DFT results

PBEsol + Boltzmann transport with a constant mean free path run on Ba3Pt4Al4 (Cmcm), r2SCAN-relaxed structure, b < a < c (remark: the same calculation in r2SCAN missed its lab check) finished: apparent carrier density 1/(e·abs(⟨RH⟩)) at 295 K = 1.85 ×10²² cm⁻³, μH/λ at 295 K (mean free path λ in nm) = 1.22 cm² V⁻¹ s⁻¹
r2SCAN on HSE06 geometries run on α-alumina (R-3c), O vacancy neighboring a C dopant on an O site, charge +1, spin 1/2, about C1 symmetry, nucleus: Al with 5 O at 1.88 to 2.02 Å and 1 C at 1.99 Å, 1.99 Å from the atom with the most spin finished: ²⁷Al quadrupolar coupling constant = -6.67 MHz, Voronoi spin population of the atom = 0.029 electrons